Formula	Symmetry	System	Functional	Remark	b(¹⁸³W) (hyperfine tensor with A∥ = a + 2b) [MHz]
monoclinic hafnium dioxide	#14	complex formed by a La-for-Hf substitution and a W-for-Hf substitution, charge -1, spin 1, about C1 symmetry, nucleus: W with 7 O at 1.97 to 2.21 Å, part of the defect and with the most spin	DD-PBE0 on HSE06 geometries	transition-metal guests' couplings missed their lab check; the orbital term is left out, and may be large; the isotropic part lacks core polarization	-9.85